DFT results

compound; space group; case; functional; result
As2Te3O11; P-1; (010) surface, ending in O over Te, half a plane of O and As; r2SCAN+rVV10; "filled surface states above valence top 0.27 eV; empty surface states below conduction bottom 0.53 eV; tensile surface stress averaged over directions 0.4 N/m"
(101̄1) Y₃Mg₂TiS₈ surface; R3̄m; terminated by half a layer of Y over Mg; r2SCAN meta-GGA; "filled surface states above valence top 0.36 eV; tensile surface stress averaged over directions 0.0 N/m"